HISS predicts that the (110) surface of La2RhPdGe4 in Amm2 (4.6 Å film) (remark: doubtful: it includes the strain energy of another functional's geometry) has a surface energy γ of 1.24 J/m2.